orthorhombic WNi6Zn in Cmmm by r²SCAN (remark: the magnetic order is undecided) → maximum magnetic moment on an individual atom 0.37 μB, saturation magnetic polarisation Js 0.09 T, spin polarization ratio at the Fermi energy (absolute value) 35 %, energetic preference for ferromagnetism over the lowest-lying alternative ordering 0.0 meV per magnetic atom
Mg2ScCr3S8 in R-3m by r²SCAN → formation energy per atom -1.4 eV per atom
(001) tetragonal HfTaN surface in P4/nmm by PBEsol → work function φ 3.1 eV
monoclinic ordered KTe0.5Se1.5 in P21/c by HSE06 → calculated minimum direct band gap 2.62 eV, calculated band gap with SOC 2.46 eV
Fe4CoAl2 in R3m, elements: metals by r²SCAN → formation energy of the most stable exchange antisite pair -0.22 eV
(101) orthorhombic BaZn2Sb2 surface in Pnma by r²SCAN+rVV10 → E_vac − E_VBM 3.4 eV
HfZrN2 in R-3m by r²SCAN+rVV10 → crystal density 10.51 g cm⁻³, energy relative to competing phases 49 meV per atom, cohesive energy of the solid 7.57 eV per atom, N(EF) 0.31 per eV per atom
orthorhombic Nd3FeO6 in Cmc21 by r²SCAN, with HSE06's ε∞ → low-frequency dielectric constant 14
cubic Lu2Co2O7 in Fd-3m by r²SCAN → average volume per atom 10 Å³ per atom
Tm3Cu3Sb4 in I-43d by HSE06 (remark: 4f levels left out) → calculated minimum direct band gap 0.74 eV, calculated band gap with SOC 0.58 eV
(310) B2 TiRu surface in Pm-3m by r²SCAN → surface energy σ 3.1 J/m²
triclinic Ca3SnV12O32 in P1 by HSE06 → calculated Eg 2.1 eV
orthorhombic Y2NiGaGe5 in Amm2 by r²SCAN → crystal density 6.43 g cm⁻³, energy relative to competing phases 35 meV per atom, cohesive energy of the solid 4.45 eV per atom, N(EF) 0.36 per eV per atom
triclinic MnHf7O16 in P1 by r²SCAN0 → calculated Eg 4.3 eV
triclinic KCu2AsS3 in P-1 by r²SCAN → magnetic moment per atom 0.0 μ_B/atom
tetragonal W3Mo4 in I4/mmm, H_i center by r²SCAN → E_bind (single H interstitial) -0.64 eV, relaxation volume Ω_rel of an interstitial hydrogen atom 3.1 Å^3, change in total cell magnetisation on addition of one hydrogen atom 0.00 μB
YAgSn in P-62m by r²SCAN → crystal density 7.40 g cm⁻³, energy relative to competing phases 19 meV per atom, cohesive energy of the solid 4.06 eV per atom, N(EF) 0.14 per eV per atom
(110) orthorhombic LiHf2N3 surface in Cmcm by r²SCAN → surface energy σ 1.3 J/m²
(01-12) ilmenite-type CaSnO3 surface by r²SCAN → surface energy σ 1.1 J/m²
Sc2MgSi2 in P4/mbm by r²SCAN → crystal density 3.04 g cm⁻³, energy relative to competing phases -11 meV per atom, cohesive energy of the solid 4.53 eV per atom, N(EF) 0.31 per eV per atom
monoclinic Ba6GeO2 in C2/m by r²SCAN+rVV10 → average volume per atom 38 Å³ per atom
orthorhombic MgZrMo3O12 in Pna21 by r²SCAN → compression modulus 30 GPa
cubic Ru2NbSi in Fm-3m by r²SCAN → formation energy per atom -0.5 eV per atom
AuInSe2 in Ibam by HSE06 → calculated Eg 2.1 eV
Ca7CrZr4O16 in Cm by r²SCAN → average volume per atom 13 Å³ per atom
monoclinic Na6MgAl4Si13O36 in C2 by r²SCAN → magnetic moment per atom 0.0 μ_B/atom
trigonal V8GaC4 in P-3m1 by r²SCAN → magnetic moment per atom 0.0 μ_B/atom
monoclinic Pd5Te7 in C2/m by r²SCAN+rVV10 → shear modulus μ 15 GPa, Young's modulus E 42 GPa
triclinic Lu2ZrO5 in P1 by r²SCAN → shear modulus μ 72 GPa, Young's modulus E 188 GPa
6H-CaAlSi by r²SCAN → surface energy of the most stable facet and termination 0.91 J/m², Φ (lowest-energy face, lowest-energy termination) 4.30 eV
(0001) rhombohedral PtB surface in R-3m by PBEsol → surface energy σ 2.4 J/m²
trigonal Na8Tl7Ni8GaF48 in P312 by HSE06 → calculated Eg 4.0 eV